Simulation summary

| Compound | Space group | Functional | Volume [Å³/atom] |
|---|---|---|---|
| Hf6HgBi2 | P-62m, #189 | r2SCAN | 22.6 |